DFT results

Cd₆S₅Se (space group #156), Vac_{S}[0] (site 1 of 5), 36-atom supercell, referenced to the pure elements by WC (remark: doubtful: it includes the strain energy of another functional's geometry) → energy of formation 2.75 eV
ScGaAl₂O₆ (space group #146), Vac_{Al}[0] (site 1 of 2), 40-atom supercell, referenced to the pure elements by PBEsol → energy of formation 12.18 eV
Ti₂TaWN₂ (space group #99), Vac_{Ti}[0] (site 1 of 2), 24-atom supercell, referenced to the pure elements by PBEsol → energy of formation 2.44 eV
PbSnSe₂Te (space group #160), Vac_{Pb}[0], 35-atom supercell, referenced to the pure elements by PET-MAD-S 1.6 (machine-learned potential) (remark: doubtful: it includes the strain energy of another functional's geometry) → energy of formation 2.38 eV
ScAl₃N₄ (space group #25), Vac_{N}[0] (next to 3 Al and 1 Sc), 32-atom supercell, referenced to the pure elements by PBE → energy of formation 4.57 eV
marcasite FeS2 (space group Pnnm), neutral Fe vacancy, 48-atom cell, Fe-rich by PBEsol → energy of formation 3.49 eV
WGe₂SiO₈ (space group #71), W_{Ge}[0], 24-atom supercell, referenced to the pure elements by PBE → energy of formation -0.03 eV
gadolinium oxide fluoride (space group #166), Gdᵢ[0], 24-atom supercell, referenced to the pure elements by SevenNet-0 (machine-learned potential) → energy of formation 6.00 eV
In₄Al₂As₃Sb₃ (space group #1), Sb_{Al}[0] (next to 3 As and 1 Sb), 24-atom supercell, referenced to the pure elements by PBEsol+D3(BJ) (remark: doubtful: it includes the strain energy of another functional's geometry) → energy of formation 1.28 eV
Ge₃Si₅ (space group #15), Vac_{Ge}[0] (next to 1 Ge and 3 Si), 32-atom supercell, Si-rich conditions by PET-OMat-S (machine-learned potential) → energy of formation 3.36 eV
CoNiSi₄ (space group #12), Si_{Co}[0], 36-atom supercell, referenced to the pure elements by r2SCAN (remark: doubtful: it includes the strain energy of another functional's geometry) → energy of formation 3.38 eV
beta-indium(II) selenide, In_{Se}[0], 32-atom supercell, In-rich conditions by r²SCAN+D3(BJ) → energy of formation 1.78 eV
Cd₅HgS₆ (space group #8), Vac_{Cd}[0] (site 3 of 5), 24-atom supercell, referenced to the pure elements by LDA (remark: doubtful: it includes the strain energy of another functional's geometry) → energy of formation 3.98 eV
MgS (space group P63mc), neutral Mg vacancy (site 2 of 4), 48-atom cell, Mg-rich by LAK (remark: doubtful: it includes the strain energy of another functional's geometry) → energy of formation 6.78 eV
SnSSe (space group P-3m1), neutral Sn interstitial, 24-atom cell, from the pure elements by r²SCAN+D3(BJ) → energy of formation 0.87 eV
GaAl₆Sb₇ (space group #119), Vac_{Sb}[0] (site 1 of 4), 28-atom supercell, referenced to the pure elements by PBEsol → energy of formation 2.65 eV